DFT results

[ωB97X-D3(BJ)] gaseous WF5(SMe)⁺, doublet, cation of: pentafluoro(methanethiolato)tungsten: ZPE correction = 1.389 eV
[ωB97X-D3(BJ)] gaseous P(O)H2⁻, singlet, anion of: dihydridooxophosphorus: ZPE correction = 0.502 eV